First-principles data

compound  system  theory  remark  result
hydroxylated w-ZnO(0001) with a bridging OH coverage of 5.6 nm⁻²  F atom (bonded to Zn of the surface; accepting 2 H bonds from O) of reacted HF (split into F (on Zn) and H (on O)), at a coverage of 0.92/nm²  r2SCAN+rVV10  the slab has an unscreened polarization field; other products may be lower  bond length F-Zn (to the surface) 1.93 Å; shortest hydrogen-bond length from H to its acceptor (accepted from O) 1.57 Å; height above the adsorbate-free surface's top heavy atom 0.6 Å
bare, unpassivated amorphous InGaZnO$_4$  F atom (bonded to Zn and In of the surface) of reacted NF3 (split into NO (with O from the slab, on O), F (on In and Zn) and 2 × F (on Ga)), at a coverage of 0.86/nm²  r2SCAN+rVV10  one small patch, and a learned potential made the glass; other products may be lower  bond length F-Zn (to the surface) 2.03 Å; bond length F-In (to the surface) 2.07 Å; height above the adsorbate-free surface's top heavy atom 0.0 Å